Simulation summary

## NbW₅ [#65]
PET-OMat-S (machine-learned potential) results
remark: without LO-TO splitting
top zone-centre optical mode: 224 cm⁻¹